First-principles data

| crystal | system | method | remark | result |
|---|---|---|---|---|
| nitrogen substituting for oxygen near the interface of amorphous Al<sub>2</sub>O<sub>3</sub> on amorphous InGaZn<sub>4</sub>O<sub>7</sub> | 0.3 Å from interface 1 in a-Al<sub>2</sub>O<sub>3</sub>, coordinated by 1 Al, 1 Ga and 2 Zn | TASK | one site in one model; includes a wider rearrangement of the stack; not converged with the cell's size; an unsure charge correction; the same calculation in HSE06 missed its lab check | effective correlation energy U (charge +4) 0.33 eV |
| near-interfacial O_i defect in an a-HfO<sub>2</sub>/a-InGaZnO<sub>4</sub> stack | 3.2 Å into the amorphous HfO2 from interface 2, bonded to 1 Hf + 1 O at charge +2, bonded to 1 Ga + 2 In + 1 Zn at charge -2 | TASK | one site in one model; the defect moves or rebonds away from this site; not converged with the cell's size; its depth differs with its charge; the same calculation in HSE06 missed its lab check | effective correlation energy U (charge +1) -0.50 eV; effective correlation energy U (charge -1) -1.70 eV |
| C vacancy near the interface of nitrided SiO<sub>2</sub> on the polar faces of 4H-SiC | 3.8 Å into the 4H-SiC from interface 1, the Si face, (0001), of 4H-SiC against nitrided SiO2, at a site bonded to 4 Si | DFT (r2SCAN) | one site in one model; the same calculation in HSE06 missed its lab check | effective correlation energy U (charge +1) 0.28 eV; effective correlation energy U (charge 0) 0.85 eV; effective correlation energy U (charge -1) -0.10 eV |
| nitrogen substituting for oxygen near the interface of amorphous HfO<sub>2</sub> on amorphous InGaZn<sub>4</sub>O<sub>7</sub> | at a depth of 0.7 Å in amorphous HfO<sub>2</sub> from interface 2, 3-fold coordinated by Hf | TASK | one site in one model; includes a wider rearrangement of the stack; not converged with the cell's size; the same calculation in HSE06 missed its lab check | effective correlation energy U (charge +1) 0.62 eV |